Calculations on TiBe (Pm-3m, #221) with r²SCAN yield a density of 3.76 g/cm³, an energy above competing phases of 27 meV/atom, a cohesive energy of 4.40 eV/atom and a states at Fermi level of 0.24 per eV per atom.

Calculations on BaCdSbH (P-3m1, #164) with HSE06 yield a calculated least direct gap of 1.37 eV.